Computed values

Crystal & Symmetry & Case & Functional & Work function [eV] \\
\hline
TaNbInC & P-6m2, #187 & (10-10) surface, terminated by In (out of Ta2In) over 2 Nb (out of Nb2In) and 2 C & DFT (r2SCAN) & 3.98 \\